Simulation summary

crystal  system  method  remark  result
amorphous HfO2 capacitor with TiN(001) electrodes and 5.2 excess O atoms per nm²  Hf atom (bonded to 6 O at 1.96 to 2.20 Å and 1 N at 2.57 Å; 2.1 Å from the defect's centre; 2.5 Å into the amorphous HfO2 from the electrode's outer plane) at an O vacancy (2.1 Å into the amorphous HfO2 from the electrode's outer plane) in a stack  LAK ΔSCF on r2SCAN geometries  atoms' shifts narrowly missed their lab check; one small model of the interface; the stack has a lower, rebuilt form; includes a wider rearrangement of the stack; atoms move off their sites; the frozen core made Hf's shifts 21% too large in test molecules  defect-induced shift in the Hf 4f binding energy of the same atom -0.24 eV
bare buckled-dimer Ge(100), p(2×2) cell, following nitrogen adsorption to 12.5 × 10¹⁴ cm⁻²  lateral cell area of 1.28 nm²  r2SCAN+rVV10  a rebuilt layer, which a real surface needn't reach  average Bader atomic charge before the modification, for lifted surface Ge bonded to 2 of the added N -0.06 e; mean Bader charge on the modified surface, lifted Ge bonded to 2 added N 1.11 e; mean length before the modification step of the back bonds to germanium that remain intact, at a lifted surface germanium atom bonded to 2 of the added nitrogen atoms 2.528 Å; post-modification mean bond distance of intact back bonds to Ge for lifted surface Ge coordinated by 2 added N 2.677 Å
clean Cu(111) surface  reaction Hf(NO3)4 → HfN4O12* (with its ring open) at a full inhibitor layer of acetic acid (bound by AcOH → C2H3O2* + ½ H2; 6.7 per nm²), supercell area 1.48 nm², p_gas = 10 Pa  transition-state theory on r2SCAN+rVV10  not checked against measurements; an unconfirmed saddle; the inhibitors move aside, over an unknown barrier; with estimated vibrations  Arrhenius activation energy Ea with the adsorbed state as initial state, T = 250 °C 0.65 eV; lg(A/s⁻¹) for the forward reaction of the adsorbed reactant, T = 250 °C 13.0; log10 k_fwd (k_fwd in s⁻¹, adsorbed reactant) at 250 °C 6.7; log kb (base 10, backward reaction, s⁻¹) at 250 °C 0.5; log10 of the forward rate per site in s⁻¹ at 250 °C, ignoring the reverse reaction -1.9
MgCp2 adsorbed on Si(100)-(2×1), with one H on each dimer atom  molecularly adsorbed at 0.85 per nm²  RPBE-D3//r2SCAN+rVV10  not checked against measurements  Ead (negative values indicate attraction to the surface) -0.46 eV
zinc-blende Si0.5Ge0.5  substitutional Ag impurity at the Si site, ordered alloy, lowest-energy configuration for each charge state  r2SCAN meta-GGA  the spin is unsure; not checked against measurements  lowest principal elastic dipole moment at charge -1 and EF = Ev (positive sign: defect expands the lattice) 1.3 eV; median eigenvalue of Pij for q = -1 and EF = Ev (positive = lattice expansion) 1.5 eV; largest elastic dipole eigenvalue at charge -1, Fermi energy at the valence-band maximum (positive if the lattice expands) 7.9 eV
NMe3 adsorbed on Mo(110), with half a layer of O in threefold hollows (2×1)  coverage 0.89 per nm², intact  r2SCAN+rVV10  -  shortest adsorbate–surface N–Mo distance 2.64 Å; largest Δr(C–N) upon adsorption 0.026 Å
gaseous PbMe  name: methyllead  CCSD(T)//ωB97X-D3(BJ)  not checked against measurements  IE_v 6.76 eV; adiabatic ionisation potential (AIP) 6.76 eV; electron affinity at the fixed neutral geometry 0.63 eV; EA_adiab 0.67 eV; vertical photodetachment energy of the anion 0.69 eV
one hafnium atom on free-standing monolayer 1H-MoS2 with oxygen in place of one sulfur of the upper face  deposited from above, final relaxed position  r2SCAN+rVV10  this method missed its lab check  height above the mid-plane of the sheet 2.24 Å
interstitial H near the interface of amorphous Al2O3 on β-Ga2O3(-201)  0.0 Å into the β-Ga2O3 from interface 2, bonded to 1 O at charge +1, bonded to 1 Ga at charge -1  r2SCAN meta-GGA  one site in one model; one charge is only metastable; its depth differs with its charge; the same calculation in HSE06 missed its lab check  (+1/-1) charge transition level above the VBM of β-Ga2O3 3.10 eV
gaseous TiOBr2  name: dibromooxotitanium  ωB97X-D3(BJ)  -  ZPE correction 0.136 eV
AlN(0001), with NH2 on three in four of the top Al atoms and NH3 on the rest, carrying the product of N-H* + Ru(EtCp)2 → N-Ru(EtCp)* + EtCpH  H2 adsorbed, 1.00 nm² cell, gas at 10 Pa  transition-state theory on optB88-vdW//r2SCAN+rVV10  not checked against measurements; the polar slab has an unscreened field; the precursor's own reaction is doubtful; the reference surface relaxed to a lower form  log10 θ_mol,eq (fractional, non-reactive) at 250 °C -7.0
splitting of chemisorbed AlH2 into adsorbed AlH and a hydrogen adatom on Al-terminated RuAl(100)  -  optB88-vdW//rev-vdW-DF2  this method puts whole depositions too far uphill  ΔE_rxn (species adsorbed separately) 0.47 eV